Calculated properties

Within r2SCAN+rVV10, one CO2 molecule in GeSe2 glass (guest at the saddle point, in the migration bottleneck of one glass model, centred 1.75 Å from the nearest atom before gas insertion, tightest contact C to Se 2.99 Å) (remark: a learned potential made the glass; counted from a lower form of the glass) is found to have a Bader charge of the molecule of -0.11 e, a longest bond length in the molecule of 1.172 Å, a largest displacement of an atom of the glass of 1.69 Å and a strain energy of the glass of 0.96 eV.

A missing P atom adjacent to a N-on-P substitution (v_P–N_P) in zincblende indium phosphide (defect charge of -1) was studied in r2SCAN meta-GGA, where its Bader charge of P (one atom 6.3 Å from the defect's centre) equals -0.83 e and its Bader charge of In (one atom 6.9 Å from the defect's centre) equals 0.81 e.

Ge on S's site in galena (PbS) in Fm-3m (in the growth that favours it most, with chemical potentials relative to the elements of 0 eV for Ge and -1.34 eV for S) was studied in r2SCAN+rVV10 with HSE06 band edges (remark: a lower state may be missing; not checked against measurements), where its formation energy with Fermi level at valence band top (charge -1) equals 2.16 eV, its formation energy with Fermi level at valence band top (charge -2) equals 2.36 eV and its formation energy with Fermi level in mid gap equals 1.56 eV.

A C atom (bonded to 2 H, N and C) of intact adsorbed (3-aminopropyl)triethoxysilane on pristine Mo(110) (adsorbed at an areal density of 0.65/nm²) was studied in r2SCAN ΔSCF on r2SCAN+rVV10 geometries (remark: not checked against measurements), where its core-level C 1s binding-energy shift (relative to C bonded to 2 H, N and C in gaseous APTES, after adding the adsorbate-free surface's work function) equals -0.03 eV, its initial-state part of the C 1s shift (relative to C bonded to 2 H, N and C in gaseous APTES, after adding the adsorbate-free surface's work function) equals 2.48 eV and its final-state (screening) part of the C 1s shift (relative to C bonded to 2 H, N and C in gaseous APTES, after adding the adsorbate-free surface's work function) equals -2.51 eV.

Within rev-vdW-DF2, the reaction Al(CH3)2Cl2* + Cu* → Al(CH3)Cl2* + Cu(CH3)* on Al/Cu-terminated θ-CuAl2(101) (remark: this method missed its lab check; a lower path, on which other bonds change too, may exist) is found to have an activation barrier from the separately adsorbed reactants of 1.13 eV.

Within RPBE//rev-vdW-DF2, the reaction AlH2(MeCp)* → AlH(MeCp)* + H* on Al-terminated D023-ZrAl3(110) is found to have an activation barrier from the adsorbed reactant of 0.36 eV and an energy of the transition state relative to the gas-phase reactant of -1.18 eV.

Within harmonic transition-state theory on RPBE//rev-vdW-DF2, SiH3N(CH3)2(ads) → N(CH3)2(ads) + SiH3(ads) on NbSi2(10-12) (Si termination, F precoverage 16.3 nm⁻²) (cell cross-section 1.53 nm^2) (remark: the layer has a lower arrangement that the search missed; a structure isn't fully relaxed; the surface itself rearranges; the layer rearranges into a higher form than its reference, and a lower one may exist; may include a further rebuilding of the surface; the barrier may be too low, as DFT didn't follow the whole path; may be too fast, as any rise to the separated fragments isn't counted) is found to have a log10 of the reaction probability per collision from the gas (300 °C, if the layer doesn't block it) of -28.2.

A Co-on-Al substitution (Co_Al) in wurtzite aluminum nitride in P63mc, hexagonal (charge -1, spin 3/2, about C3v symmetry, nucleus: Al with 4 N at 1.89 Å, 4.99 Å from the atom with the most spin) was studied in r2SCAN on HSE06 geometries, where its quadrupole coupling eQVzz/h of ²⁷Al equals 0.55 MHz and its net spin on the atom (in its Voronoi cell) equals 0.002 electrons.

the second transition state in the aqueous cleavage of the Ge-Ge bond of GeH2-Ge on an edge of a ten-atom cage cut from germanium and capped with H, as on a (100) face (a cluster model of germanium) by HF2⁻ (3 further explicit waters, etchant at 1 mol/L, direct path with no adduct; at this point: H transfer) was studied in ωB97M-V/SMD//B3LYP-D4, where its Ge-Ge Wiberg bond order (bond to the leaving group) equals 0.04, its intrinsic atomic orbital charge on the central Ge equals 0.71 e and its intrinsic atomic orbital charge on the leaving Ge equals -0.17 e.

The band of the wag of CH2 bonded to C and O (the lower in wavenumber of 2 such; one mode per cell) at the reacting site after the step O-HfCl3* + glycol → O-HfCl2(OCH2CH2OH)* + HCl (earlier: HfCl4 binds at O-H and loses Cl as HCl) on SiO2(101) (α-cristobalite, 4.9 single silanols/nm²) (supercell cross-section 1.6 nm²) was studied in DFT (PBEsol) (remark: not checked against measurements; another conformer than in r2SCAN+rVV10; the product may have lower forms), where its infrared intensity (per cell, field normal to the surface) equals 1.0 km/mol.

Within HSE06 on r2SCAN geometries, an In atom (bonded to 5 O at 2.05 to 2.21 Å) in amorphous In-Zn-O with In:Zn = 5:1 (no defects, quench #5) (remark: such values missed their lab check, which had only other elements; a learned potential made the glass) is found to have a quadrupole coupling C_Q of ¹¹⁵In of -75 MHz.

An ordered monolayer of the carboxylic acid C7H5F9O2 (R-COOH → RCOO* + ½ H2, R = 1H,1H,2H,2H-perfluorohexyl) on bare Rh(111) (2.3 molecules per nm², 1 per cell) was studied in rev-vdW-DF2 (remark: this kind of calculation missed its lab check), where its monolayer thickness (from the uncoated surface's top atom to the molecules', not counting H) equals 8.5 Å.

Within r2SCAN+rVV10, ferroelectric orthorhombic (Pca2_1) HfO2 with 3.12% uncompensated oxygen vacancies (per O site) (in its most stable orientation for a coherent match to the (001) plane of the polar polymorph under +2% biaxial strain, Hf32O62 supercell) is found to have a mean Bader charge of Hf of 2.65 e and a mean Bader charge of O of -1.37 e.

the reaction BH2OC(CF3)(CHC(CF3)(O))* → BHOC(CF3)(CHC(CF3)(O))* + H* on Ir(100) was studied in optB88-vdW//rev-vdW-DF2 (remark: not checked against measurements; a lower, chelated state may have been missed), where its reaction energy (each species adsorbed separately) equals -1.46 eV.

the gas-phase dissociation In(NH2)(NHtBu)2⁺ → In(NH2)(NHtBu)⁺ + NHtBu was studied in ωB97M-V//ωB97X-D3(BJ) (remark: not checked against measurements), where its dissociation energy at 0 K equals 1.77 eV.

Within HSE06-D3(BJ)//r2SCAN+rVV10, the reaction Al* + 3 HCl(g) + PEt3(g) → Al vacancy holding 3 H + AlCl3(PEt3)(g) at a top Al atom (originally bonded to 3 O) on clean (0001)-oriented α-Al2O3 slab (1.37 nm^2 surface supercell) (remark: not checked against measurements) is found to have an overall reaction energy per atom removed of -3.06 eV.

Within HISS, V substituting for Si close to the interface of SiO2 with the polar 4H-SiC surfaces (within the 4H-SiC layer, 1.3 Å from its C-polar (000-1) face adjoining SiO2 at interface 2, site bonded to 4 C) (remark: one site in one model) is found to have an effective correlation energy U (charge 0) of 1.34 eV.

Hf(CH2)(CH3)Cp2 adsorbed on Hf/N-terminated HfN(100) was studied in rev-vdW-DF2, where its shortest bond from adsorbate C to surface Hf equals 2.35 Å, its shortest bond from adsorbate H to surface Hf equals 2.33 Å, its longest Hf-C bond length within the adsorbate equals 2.55 Å and its longest C-C bond length within the adsorbate equals 1.43 Å.

A Hf-on-Al substitution (Hf_Al) in ordered Ga0.875Al0.125As in F-43m, cubic (alloy with an ordered atomic arrangement) was studied in r2SCAN with HSE06 band edges (remark: this method missed its lab check on levels), where its zero phonon line (hole capture at charge 0) equals 1.32 eV, its relaxation energy (hole capture at charge 0) equals 0.08 eV and its emission width at 300 K (hole capture at charge 0) equals 0.15 eV.

Within rev-vdW-DF2//r2SCAN+rVV10, the removal of one surface atom as Pd(g) on initially unpassivated palladium (111) surface with bromine adsorbed to an areal density of 15.3 atoms/nm² (0.79 nm^2 surface supercell) (remark: not checked against measurements; a rebuilt layer, which a real surface needn't reach; an upper bound; its electronic state is in doubt; r2SCAN+rVV10's magnetism here may be an artefact) is found to have a removal energy (at the easiest site found, with any ligands taken from the surface) of 4.05 eV.

An In atom (neighbours O at 2.08, 2.08, 2.11, 2.12 and 2.25 Å; nearest metal Ga at 3.17 Å; 4.44 Å from the defect) at an O vacancy with one H 3.4 Å away (charge 0; as H on metal; the missing O was bonded to 2 In and 2 Ga; the metals nearest to the vacant site are In at 2.2 Å, In at 2.3 Å, Zn at 2.4 Å, In at 2.7 Å and Ga at 3.2 Å) in amorphous indium gallium zinc oxide with an atomic ratio of In:Ga:Zn = 2:3:1 was studied in r2SCAN meta-GGA (remark: not checked against measurements; a learned potential made the glass; this method's Ga and In couplings were 30 to 70% too small in two measured radicals; the isotropic part lacks core polarization; this form is never the stable one in HSE06), where its isotropic ¹¹⁵In hyperfine coupling equals 130 MHz, its principal ¹¹⁵In hyperfine value (smallest in size) equals 127 MHz, its principal ¹¹⁵In hyperfine value (middle in size) equals 128 MHz and its principal ¹¹⁵In hyperfine value (largest in size) equals 136 MHz.

Within r2SCAN meta-GGA, the Mn_Si substitutional defect at the coincidence-site-lattice interface of Si-terminated CoSi2(111) and Ru(0001) (Si site, d = 2.5 Å from interface, 0.86 nm²/solute atom, surface cells 7:13, twist θ = 5.2°, ε(Ru) = 2% and 2%) (remark: not checked against measurements; an idealized interface, with no sites tried inside the Ru) is found to have a segregation energy from a substitutional site in bulk CoSi2 (negative if bound) of -0.11 eV.

An O atom (bonded to 3 Ga; 2.86 Å from the defect) at interstitial H (charge +1; as a hydroxyl; nearest metals Ga at 2.4 Å, In at 2.5 Å, In at 2.5 Å, Zn at 2.7 Å and Ga at 2.9 Å) in amorphous In-Ga-Zn oxide (In:Ga:Zn = 1:3:2) was studied in r2SCAN meta-GGA (remark: not checked against measurements; a learned potential made the glass; without the cell's charged background, about 0.2 eV higher per unit of positive charge; with the core hole its sign may differ), where its initial-state O 1s binding-energy shift (relative to its element's mean in the defect-free film) equals 0.80 eV and its initial-state O 1s binding-energy shift (relative to the same atom without the defect) equals 0.28 eV.

Si diffusion along the (10-12)[1-210] symmetric tilt grain boundary in hcp Ru was studied in DFT (PBEsol) (remark: the same calculation in r2SCAN missed its lab check), where its segregation energy from its most stable site in bulk Ru (negative if bound) equals -1.08 eV.

Within r2SCAN meta-GGA, interstitial Cu near the a-HfO2/a-InGaZn4O7 interface (1.7 Å into the amorphous InGaZn4O7 from interface 2, bonded to 4 O at charge +3, bonded to 3 O + 2 Zn at charge +1, Fermi level at the VBM of amorphous InGaZn4O7, against fcc Cu) (remark: one site in one model; includes a wider rearrangement of the stack; not checked against measurements) is found to have a formation energy (charge +3) of -1.98 eV and a formation energy (charge +1) of -0.19 eV.

Within r2SCAN ΔSCF on r2SCAN+rVV10 geometries, a C atom (bonded to 3 H and C) of intact adsorbed EtOH on bare a-HfO2 surface (adsorbed at an areal density of 0.84/nm²) (remark: its lab check passed, but had no case like this; one small patch, and a learned potential made the glass; at best metastable, as a reacted form is lower) is found to have a core-level C 1s binding energy (from the vacuum level of the adsorbate-free surface, calibrated to one measured line) of 290.60 eV.

the gas-phase reaction of PtCl2(CO)2 with HBr giving the oxidative-addition product PtHBrCl2(CO)2 was studied in r2SCAN-D4//ωB97X-D3(BJ) (remark: the same calculation in ωB97M-V missed its lab check on transition metals' reaction enthalpies), where its reaction enthalpy at 298 K equals 89.2 kJ/mol.

the aqueous cleavage of the Ge-O bond of Ge(GeH3)3-OH (a cluster model of germanium) by acid hydrolysis with H3O⁺ (with 3 extra explicit water molecules and 1 M etchant, via an associative route) was studied in PBE0-D3(BJ)/SMD//B3LYP-D4 (remark: this method missed its lab check; the vibrations don't confirm a saddle), where its Gibbs energy of the second transition state relative to the separated reactants (Ge-O breaks and H transfer, 25 °C) equals 31.9 kJ/mol.

A surface Ti atom (bonded to 5 O, and to O of the adsorbate; 1.7 Å below the adsorbate-free surface's top heavy atom) beside intact adsorbed MoO2Cl2 on hydroxylated anatase TiO2(001), with 4.7 terminal OH per nm² (coverage 0.78 per nm²) was studied in r2SCAN ΔSCF on r2SCAN+rVV10 geometries (remark: its lab check passed, but had no case like this; the real surface's full reconstruction is left out; less sure for a transition metal in a compound), where its core-level Ti 2p3/2 binding-energy shift (relative to the substrate's own line) equals 0.17 eV, its initial-state part of the Ti 2p3/2 shift (relative to the substrate's own line) equals 0.11 eV and its final-state (screening) part of the Ti 2p3/2 shift (relative to the substrate's own line) equals 0.06 eV.

Within binary-encounter-Bethe (BEB) theory on G0W0 levels//ωB97X-D3(BJ), gaseous Sc(NMe2)3 (name: tris(dimethylamido)scandium) (remark: not checked against measurements) is found to have a total electron-impact ionization cross section at 50 eV of 29.6 Å², a total electron-impact ionization cross section at 70 eV of 31.1 Å², a total electron-impact ionization cross section at 100 eV of 30.1 Å², a total electron-impact ionization cross section at 200 eV of 23.8 Å², a total electron-impact ionization cross section at 500 eV of 13.9 Å² and a total electron-impact ionization cross section at 1000 eV of 8.41 Å².

A C-on-O substitution (C_O) in ordered Hf0.5Zr0.5O2 in Pc, monoclinic (2Hf+2Zr-coordinated O site (mean 2.19 Å), net spin polarization 0 μB in the +2 charge state and 1 μB in the +1 charge state, +2 state taken in its metastable configuration) was studied in r2SCAN meta-GGA (remark: one charge is never the lowest (negative U); such energies were too low in their lab check), where its vertical emission energy if radiative (electron capture at charge +2) equals 1.22 eV and its vertical photoionization energy (electron release from charge +1) equals 3.74 eV.

Within DFT (PBEsol), (Zn, Sb) co-doped rutile TiO2 with 1 Zn and 2 Sb on Ti sites in 16 formula units (lowest-energy arrangement identified, zero stress, space group P1, ideal rutile cell setting with a ≤ b) (remark: not checked against measurements; the rutile cell can't hold a distortion that may lower it) is found to have a lattice constant a of 4.621 Å, a lattice constant b of 4.625 Å, a lattice constant c of 2.970 Å, a volume per formula unit of 31.73 Å³ and a largest deviation of a cell angle from 90° of 0.2 degrees.